We ran G0W0@ωB97X-D3(BJ)//ωB97X-D3(BJ) on gaseous SiF3(OtBu) (name: (tert-butoxy)trifluorosilane) (remark: not checked against measurements) and found that its EB of occupied level 16 (numbered from the HOMO, degenerate levels grouped) is 20.5 eV, its EB of occupied level 17 (numbered from the HOMO, degenerate levels grouped) is 23.1 eV, its EB of occupied level 18 (numbered from the HOMO, degenerate levels grouped) is 25.8 eV, its EB of occupied level 19 (numbered from the HOMO, degenerate levels grouped) is 32.0 eV, its EB of occupied level 20 (numbered from the HOMO, degenerate levels grouped) is 37.7 eV and its EB of occupied level 21 (numbered from the HOMO, degenerate levels grouped) is 38.5 eV.